Computed values

## aqueous cleavage of the Ga-N bond of [Ga(OH)3-NH2]⁻ (a cluster model of GaN in an alkali) by F⁻, explicit solvation by 3 further H2O, 1 mol dm⁻³ etchant, mechanism in which the metal first coordinates the new ligand
ωB97M-V/SMD//B3LYP-D4 results
remark: this method missed its lab check; continuum solvation is poor at so high a charge; includes the metal's uptake of water; the metal may hold too few waters
electronic energy of the reactant complex relative to the separated reactants: -75.6 kJ/mol
electronic energy of the first transition state relative to the separated reactants (Ga-F forms): -30.9 kJ/mol
electronic energy of the intermediate relative to the separated reactants (with the bond whole and a new group other than water on the metal): -53.3 kJ/mol
electronic energy of the second transition state relative to the separated reactants (Ga-N breaks): -35.6 kJ/mol
electronic energy of the product complex relative to the separated reactants: -67.6 kJ/mol

## GeH4 on bare C54-phase TiSi2(001), adsorbed without dissociation, 0.64/nm²
rev-vdW-DF2 results
remark: not checked against measurements; partly dissociated, with a bond stretched by over 18%; the thin slab distorts; the surface is metastable, as it has a lower form; at best metastable, as a reacted form is lower in r2SCAN+rVV10
adsorption energy (negative if bound): -0.52 eV

## 4H-SiC (P63mc), C_i-P_Si complex, 4H polytype, charge 0, spin 1/2, on the hexagonal site of Si, about Cs symmetry, nucleus: Si with 4 C at 1.83 to 1.89 Å, 3.62 Å from the atom with the most spin, mean of 2 alike
hybrid DFT (HSE06) results
net spin on the atom (in its Voronoi cell): 0.004 electrons
net s spin on the atom (in its PAW sphere): 0.001 electrons
net p spin on the atom (in its PAW sphere): 0.002 electrons

## gas-phase reaction AlHI2 → AlI2 + H
r2SCAN-D4//PBE0-D3(BJ) results
remark: not checked against measurements
bond dissociation enthalpy at 298 K: 316.7 kJ/mol

## alpha-cristobalite SiO2 (101) surface, single silanol coverage 4.9 /nm², reaction O-H* + SiMe3Cl → O-SiMe3* + HCl (first ligand exchange), 1.63 nm² slab cell
transition-state theory on ωB97M-V//r2SCAN+rVV10 results
remark: r2SCAN+rVV10 missed its lab check on barriers
log10 of the rate constant of crossing the barrier in s⁻¹ (from the adsorbed state, 300 °C): 2.3
log10 of the rate constant of crossing the barrier in s⁻¹ (from the adsorbed state, 400 °C): 3.7

## amorphous In-Ga-Zn-O (In:Ga:Zn = 2:2:1), Ga atom (bonded to 5 O; 3.99 Å from the defect) at interstitial H (charge -1; as H on metal; nearest metals Zn at 1.6 Å, In at 2.0 Å, In at 3.3 Å, Ga at 3.4 Å and In at 3.6 Å)
HSE06 on r2SCAN geometries results
remark: such values missed their lab check; a learned potential made the glass; usually not the lowest form at this charge; includes a lasting rearrangement of the glass
quadrupole coupling C_Q of ⁷¹Ga: -15.0 MHz

## rock-salt TaC, V_C
DFT (r2SCAN) results
remark: not checked against measurements
isotropic principal value of the elastic dipole (positive if it expands the crystal): -3.3 eV

## gas-phase dissociative ionization e⁻ + CoEt(CO)3 → CoEt(CO)2⁺ + CO + 2 e⁻
B2GP-PLYP-D3(BJ)//ωB97X-D3(BJ) results
remark: not checked against measurements; the double hybrid and the other functionals disagree; spin-contaminated
thermochemical threshold energy at 0 K: 9.57 eV

## gas-phase dissociative electron attachment e⁻ + AlCl2(OMe) → AlCl2 + OCH3⁻
r2SCAN-D4//ωB97X-D3(BJ) results
remark: not checked against measurements
thermochemical threshold energy at 0 K: 3.14 eV

## fluorinated β-phase Ga2O3(010) with 11.6 F per square nanometre, ligand transfer F* + AlCl3 → Cl* + AlFCl2, which hands Cl to a top Ga atom (originally bonded to 3 F and 2 O), lateral cell area of 1.37 nm²
ωB97M-V//r2SCAN+rVV10 results
remark: r2SCAN+rVV10 missed its lab check on barriers; a higher saddle may lie on the way; the surface is metastable, as it has a lower form
activation barrier (from the adsorbed state): 0.73 eV
transition-state energy (relative to the separated reactants): -1.74 eV
reverse barrier (from the adsorbed products): 0.84 eV
overall barrier (largest rise from any state to a later one, desorption included): 1.97 eV

## Ti(N(CH3)2)2(C2H5)Cl adsorbed on Al-terminated Al3Ti(110)
optB88-vdW//rev-vdW-DF2 results
remark: the same calculation in rev-vdW-DF2 missed its lab check
formation energy (against Ti(s), CH4(g), NH3(g), HCl(g) and H2(g)): 0.52 eV

## TiO2 in the rutile structure with Ti partially replaced by Ga and V (1 and 1, respectively, in 8 formula units), minimum-energy configuration among those examined, no residual stress, sp. gr. P1, rutile parent-cell axes (a ≤ b)
DFT-PBEsol results
remark: not checked against measurements
lattice constant a: 4.600 Å
lattice constant b: 4.601 Å
lattice constant c: 2.933 Å
volume per formula unit: 31.04 Å³
largest deviation of a cell angle from 90°: 0.8 degrees

## reaction Rh(EtCp)(chd)* + O* → Rh(cyclo[CH2CHCHCHCHCH])(EtCp)* + OH* on Rh(211), chd: 1,3-cyclohexadiene
harmonic transition-state theory on optB88-vdW//rev-vdW-DF2 results
remark: the same calculation in rev-vdW-DF2 missed its lab check on barriers; a bond is so stretched that an adsorbate may be little more than its pieces; the barrier may be too low, as DFT didn't follow the whole path; a much lower path may exist
log10 of the backward rate constant in s⁻¹ (300 °C, per site at unit coverages): -16.0

## amorphous In-Ga-Zn-O (In:Ga:Zn = 4:2:3), O atom (neighbours Ga at 1.91 Å (which has 5 O), Ga at 2.13 Å (5 O), Ga at 2.23 Å (5 O), In at 2.25 Å (5 O)), defect-free, melt-quenched sample 6
r2SCAN ΔSCF results
remark: not checked against measurements; a learned potential made the glass
core-level O 1s binding-energy shift (relative to its element's mean in the defect-free film): 0.22 eV

## amorphous In-Ga-Zn-O (In:Ga:Zn = 1:2:1), Ga atom (bonded to 5 O at 1.86 to 2.00 Å), defect-free, melt-quenched sample 3
DFT (r2SCAN) results
remark: such values missed their lab check; a learned potential made the glass
quadrupole coupling C_Q of ⁷¹Ga: 14.2 MHz
field-gradient asymmetry η: 0.38

## gaseous Ir(EtCp)(C2H4)⁻, doublet, anion of: (ethylcyclopentadienyl)(ethylene)iridium
ωB97X-D3(BJ) results
Hirshfeld charge on the Ir atom: -0.01 e
Hirshfeld charge on the ethylcyclopentadienyl ligand: -0.52 e
Hirshfeld charge on the ethylene ligand: -0.47 e
Hirshfeld spin population on the Ir atom: 0.74
Hirshfeld spin population on the ethylcyclopentadienyl ligand: 0.18
Hirshfeld spin population on the ethylene ligand: 0.07